Simulation summary

- amorphous SiO2 with 4.1 OH per nm², C atom (bonded to H, C and N; one of 2 alike) of intact adsorbed 1,3-dimethylimidazol-2-ylidene, coverage 0.69 per nm²: r2SCAN ΔSCF on r2SCAN+rVV10 geometries (remark: not checked against measurements; one small patch, and a learned potential made the glass; the surface is metastable, as it has a lower form; at best metastable, as a reacted form is lower) core-level C 1s binding-energy shift (relative to C bonded to H, C and N in gaseous IMe) 1.20 eV, initial-state part of the C 1s shift (relative to C bonded to H, C and N in gaseous IMe) 1.83 eV, final-state (screening) part of the C 1s shift (relative to C bonded to H, C and N in gaseous IMe) -0.63 eV